Calculated properties

SnAlGe₂ in Pmm2, #25 | PBE | density of states within about 0.2 eV of the Fermi level: 0.391 states/eV per atom | mean Fermi velocity: 9.579 10⁵ m/s
Sc3Al2N5 in I4/mmm | r2SCAN | computed band gap: 0.5 eV
Cd2Ta3 in P4/mbm | PBEsol | volume: 19 Å³ per atom
Ti₂NiSi₆ in Immm, #71 | MACE-MPA-0 (machine-learned potential) | lowest optical phonon at the zone centre (negative if imaginary): 64.01 cm⁻¹
WMo₃S₆Se₂ in Pm, #6, ε_[010] = -0.5%, uniaxial | GLLB-SC (remark: doubtful) | mean electron mass: 0.73 electron masses
PbTiO2Se in P4/mmm | PBE | volume: 17 Å³ per atom
hexagonal WSi₂ in P6₂22, #180, -4.5% equibiaxial strain in (0001) | PBEsol | energy relative to the unstrained cell: 88.63 meV/atom | mean in-plane stress, positive in tension: -26.31 GPa
Ni₄NbZrSi₄ in Cmmm, #65 | MACE-MPA-0 (machine-learned potential) | lowest optical phonon at the zone centre (negative if imaginary): 85.65 cm⁻¹